Compound, System, Functional, Ge–O(leaving group) distance [Å], d(Ge–F) of the new bond [Å], Angle between the newly formed bond and the leaving-group bond [°]
first intermediate in the aqueous cleavage of the Ge-O bond of GeCl(OH)2-OGeH3 (a cluster model of GeO2) by F⁻, "3 further explicit waters, etchant at 1 mol/L, associative path; at this point: adduct", B3LYP-D4/C-PCM, 1.781, 1.843, 92